Computed values

BeCdSe$_2$ (Cm), -2.25% biaxial (010) strain at constant perpendicular cell length / r²SCAN (remark: without LO-TO splitting) / highest phonon wavenumber at q = 0 (without LO–TO splitting) 530 cm-1
Pt2SiGe3 (Pn-3m) / GGA-PBEsol / theoretical E$_g$ 0.00 eV
Al$_2$BInSb$_4$ (P3m1) / MACE-MPA-0 (machine-learned potential) / softest optical mode frequency at q = 0 (negative if unstable) 34.23 cm-1
CuLuSi (P6$_3$/mmc) / GGA-PBEsol / average DOS within approximately ±0.2 eV of the Fermi level 0.373 states/eV per atom
CMoV (I-42d), keeping the TiVC lattice / optB88-vdW / average DOS within approximately ±0.4 eV of the Fermi level 0.753 states/eV per atom
AgAuLu$_2$S$_6$Sr$_2$ (Amm2) / PET-OMAD-S (machine-learned potential) / Voigt–Reuss–Hill shear modulus 20.23 GPa / VRH Young's modulus 54.02 GPa / maximum zone-centre vibrational frequency of the computational cell 299.4 cm-1 / ΔE$_{mix}$ vs. Cmcm SrLuAuS$_3$ and Cmcm SrLuAgS$_3$ -0.412 meV/atom / Poisson's ratio (Voigt–Reuss–Hill average) 0.335 / longitudinal sound velocity v$_l$ (polycrystalline) 3.528 km s⁻¹
Ca2Y2AgAuTe6 (Amm2) / DFT-LDA / hole effective mass (harmonic mean over directions) 0.299 m_0
CaGaZr (P4/nmm) / HSE12s+SOC / theoretical E$_g$ 0.00 eV